Computed values

Task: estimate the PBEsol on HSE06 geometries result for the $\mathrm{F_{O}}$-$\mathrm{Ca_{Al}}$ associate in alpha-Al$_2$O$_3$ (R-3c, no. 167) (charge -1, spin 1/2, about C1 symmetry, nucleus: Al with 5 O at 1.81 to 2.04 Å, 2.72 Å from the atom with the most spin) (remark: this charge is never the stable one).
Answer: ²⁷Al C$_Q$ -4.93 MHz and Voronoi spin population of the atom 0.077 electrons

Q: What does rev-vdW-DF2//r²SCAN+rVV10 give for the etch step (*Ge)2GeF2 + F2(g) → (*Ge)GeF3 + *GeF (F2 breaking the Ge-Ge back bond; once the site has reacted with 1 HF) on H-covered Ge(111) with one adatom bound to each topmost Ge (1.25 nm² slab model) (remark: not checked against measurements)?
A: The energy change on forming the product from the separated reactants at the most favourable site identified is -5.63 eV.

Q: What does r²SCAN+rVV10 give for Ti substituting for Co at the coincidence interface of Si-terminated CoSi$_2$(111) with two sheets of graphene (solute coverage of one atom per 1.10 nm², surface unit cells matched 3:7, relative rotation 10.9°, 0.1% and 0.1% strain on graphene) (remark: not checked against measurements; an idealized interface, with no sites tried inside the graphene; a lower, rearranged form isn't counted)?
A: The segregation energy from its most stable form, off the lattice sites beside an empty Co site, in bulk CoSi2 (negative if bound) (most stable site) is -0.25 eV.

Task: estimate the r²SCAN with HSE06 band edges result for $\mathrm{Si_{O}}$ in MgAl$_2$O$_4$ spinel (best-case growth conditions for incorporation, μ_Si = 0 eV and μ_O = -5.61 eV with the elemental standard states as zero) (remark: not checked against measurements).
Answer: ΔE$_f$(q = +1) with the Fermi energy at the VBM 2.56 eV, ΔE$_f$(q = 0) with the Fermi energy at the VBM 7.14 eV, ΔE$_f$(q = -1) with the Fermi energy at the VBM 12.64 eV and ΔE$_f$(q = -2) with the Fermi energy at the VBM 18.67 eV

Q: What does DFT (r2SCAN) give for a Si dangling bond (backed by one Ge, one O and one Si) near the interface of HfO2/SiO2 on Si0.5Ge0.5(001) strained to Si (0.7 Å into the Si0.5Ge0.5 from interface 1, the upper (001) face of Si0.5Ge0.5 against SiO2, total charge 0, reaction: among the atoms of Si• + H2S, a step that breaks Ge-Si, Hf-S and S-H and forms Si-H and Si-S) (remark: one path at one site in one model; a more direct path may be much lower; not checked against measurements)?
A: The apparent activation energy relative to the separated neutral dangling bond and gas-phase H$_2$S is 0.91 eV.

Q: What does LC-ωPBE-D3(BJ)/SMD//B3LYP-D4 with no outer waters and a literature proton hydration energy give for the reaction [B(H$_3$SiO$_4$)(OH)$_2$] + H$_2$O ⇌ [B(H$_3$SiO$_4$)(OH)$_3$]⁻ + H⁺ in aqueous solution (ligand, in any protonation state: silicate) (remark: the same calculation in ωB97M-V/SMD missed its lab check; the method's mean absolute error on like measurements is 4.1 log units)?
A: The pK_a at 25 °C is 11.3.

Task: estimate the DD-PBE0 on HSE06 geometries result for Ni on Al's site in wurtzite AlN (P63mc) (charge 0, spin 3/2, about C3v symmetry, nucleus: Ni with 4 N at 1.93 to 1.95 Å, part of the defect and with the most spin) (remark: transition-metal guests' couplings missed their lab check; much of the isotropic part may be the PAW potential's error; the orbital term is left out, and may be large).
Answer: isotropic ⁶¹Ni hyperfine interaction 59.1 MHz

Task: estimate the rev-vdW-DF2 result for Co(CO)4 adsorbed on Co/Si-terminated CoSi(100) precovered with 4.3 I per nm² (1.17 nm² cell) (remark: this method missed its lab check on clean surfaces; it may split as it lands).
Answer: adsorption energy E$_{ads}$ (negative = bound) -2.44 eV

Q: What does r²SCAN with half a core hole give for an O atom (neighbours Ga at 1.94 Å (which has 5 O), In at 2.08 Å (4 O), In at 2.19 Å (6 O); 3.5 Å from the defect) at an O vacancy (charge 0; the missing O was bonded to 2 In and 2 Ga; nearest metals Ga at 1.7 Å, In at 1.8 Å, In at 2.4 Å, Ga at 2.5 Å and In at 3.3 Å) in amorphous InGaZnO$_4$ with a low mass density of 5.53 g cm⁻³ (broadened by 1 eV, energy scale aligned to the experimental peak of ZnO) (remark: such values missed their lab check; a learned potential made the glass)?
A: The leading-edge position of the O K-edge XAS at σ$_{abs}$ = 0.25 Mb is 531.21 eV, the centroid energy of the O K-edge absorption spectrum between 528 and 548 eV is 538.51 eV, the X-ray absorption peak energy E$_p$ (O K edge, 1st of 3 peaks) is 534.5 eV, the O K-edge photoabsorption peak location (no. 2 of 3) is 539.0 eV and the O K-edge XAS peak energy E$_{peak}$ (3rd of 3) is 545.9 eV.

Task: estimate the HSE06 on r²SCAN geometries result for an O atom (bonded to 1 In, 2 Ga and 1 Zn; 2.82 Å from the defect) at an O vacancy (charge 0; the missing O was bonded to 2 In and 1 Zn; nearest metals In at 1.9 Å, Zn at 2.3 Å, Zn at 2.6 Å, In at 2.7 Å and Zn at 3.2 Å) in amorphous multicomponent oxide with In, Ga and Zn cations in a mole ratio of 2:1:2 (remark: such values missed their lab check; a learned potential made the glass; it may ionize in a larger cell).
Answer: nuclear quadrupole coupling constant C_Q of ¹⁷O 2.31 MHz

Task: estimate the B3LYP-D4/C-PCM result for the aqueous cleavage of the Si-N bond of Si(OH)F2-NHSiH3 (a cluster model of silicon nitride) by F⁻ with NH4⁺ (3 further explicit waters, etchant at 1 mol/L, its parts already together, associative path) (remark: this method missed its lab check; ωB97M-V's Si-N barriers are far below those from measured etch rates).
Answer: rise in G at 25 °C evaluated between the same two points as the ωB97M-V barrier 41.5 kJ mol⁻¹

Task: estimate the r²SCAN+rVV10 result for a Ge3≡Ge• dangling bond near the GeO$_2$/Ge(001) interface (1.5 Å into the Ge from interface 2, total charge 0, reaction: Ge• + HF → Ge-F + H) (remark: one path at one site in one model; not checked against measurements).
Answer: reaction energy from isolated reactants to isolated products 1.20 eV

Q: What does rev-vdW-DF2//r²SCAN+rVV10 give for the etch step (*Si)Si(OH)3 + H2O2(g) → *Si(OH) + Si(OH)4(g) (H2O2 breaking the last Si-Si back bond; once the site has reacted with 2 H2O) on H-covered Si(110) with one adatom bound to each topmost Si (1.25 nm² slab model) (remark: r2SCAN+rVV10 missed its lab check on barriers; a lower path may exist; may include the relief of strain in an etched pit)?
A: The ΔE‡_rev (adsorbed products → TS) is 7.40 eV.

Q: What does hybrid DFT (HSE06) give for $\mathrm{Ni_{Sn}}$ in rutile SnO$_2$ (lowest-energy configuration for each charge state) (remark: the supercell may bias an open shell's anisotropy; not checked against measurements)?
A: The lowest of the three principal elastic dipole components, charge -2, Fermi level pinned to the VBM (positive = lattice dilation) is -0.1 eV, the intermediate principal value of the elastic dipole tensor (positive = expansive) for charge state -2, Fermi level at the VBM is 0.1 eV and the largest principal value of the elastic dipole tensor in charge state -2 with the Fermi level at the VBM (positive for lattice expansion) is 3.9 eV.

Q: What does HSE06 on r²SCAN geometries give for an In atom (bonded to 5 O; 2.61 Å from the defect) at interstitial H (charge -1; as a hydroxyl; nearest metals In at 2.5 Å, In at 2.5 Å, In at 2.6 Å, In at 2.9 Å and In at 2.9 Å) in amorphous In-Zn mixed oxide with a molar In-to-Zn ratio of 5:1 (remark: such values missed their lab check, which had only other elements; a learned potential made the glass; the structure isn't a minimum in HSE06; it may ionize in a larger cell; metals trap two of the electrons, and in HSE06 such forms are almost never as stable as charge +1; includes a lasting rearrangement of the glass)?
A: The ¹¹⁵In C_Q is -393 MHz.

Task: estimate the DFT (r2SCAN) result for Ta substituting on the W site at the (211) twin interface in C11b-type WSi$_2$ (solute coverage of one atom per 0.85 nm²) (remark: not checked against measurements).
Answer: segregation energy at the most stable site, relative to a substitutional site in bulk WSi$_2$ (negative = favorable segregation) -0.29 eV